Computed values

According to HSE06 hybrid DFT, Hg4Sr3ZnO8 [R-3m] has a calculated band gap of 3.48 eV.
At the r2SCAN meta-GGA level, SiCN2 [Pmn21] shows a hole mass (harmonic mean over directions) of 0.586 m_e and an energy of mixing from CN and SiN in the Pnnm structure of 246.9 meV/atom.
According to r2SCAN+SOC, the (10-10) surface of KTl [P63/mmc] (13.9 Å film) (remark: doubtful: it includes the strain energy of another functional's geometry) has a surface energy of 0.36 J/m2.
According to SCAN+rVV10, Ga substituting for Hg in CdHgZn2Te4 [P-4m2] (1 in 4) (remark: doubtful: it includes the strain energy of another functional's geometry) has a substitution energy of 0.51 eV.
According to DFT (PBEsol), the (010) surface of PbSnSSe [Cm] (6.3 Å film) has an electron affinity of 4.09 eV.
At the HSE06 hybrid DFT level, Sn_Bi in MnBiNbO5 [P1] (1 of 4 replaced) shows a calculated widest gap near the Fermi level of 2.585 eV, a calculated gap between filled and empty levels of 2.585 eV, a net spin moment of the cell of 1 μB and a largest spin moment on one atom of 4.372 μB.
At the DFT (PBEsol) level, Hf2Ti3CN4(1 1 0) surface [I4mm] (6.5-Å-thick slab) shows a work function of 2.79 eV.
According to PBEsol+SOC, GdTl9Te6 [I4/m] has a largest spin moment on one atom of 6.687 μB and a largest orbital moment on one atom, in size of 0.098 μB.